actinium gallium nitride (AcGaN₂) (P2₁/c) by MPB, on r²SCAN with the gap of HSE06 => minimum waveguide pitch (two guides, λ = 532 nm) 571 nm
N1 O3 S4 Ta1 Zr3 (C2/m) by MPB, on r²SCAN with the gap of HSE06 => minimum waveguide pitch (two guides, λ = 532 nm) 457 nm
barium lead titanium oxide (Ba₂Pb₂Ti₃O₁₀) (Fmm2) by MPB, on r²SCAN with the gap of HSE06 => minimum waveguide pitch (two guides, λ = 532 nm) 641 nm
barium lead titanium oxide (BaPbTi₂O₆) (P3m1) by MPB, on r²SCAN with the gap of HSE06 => minimum waveguide pitch (two guides, λ = 532 nm) 621 nm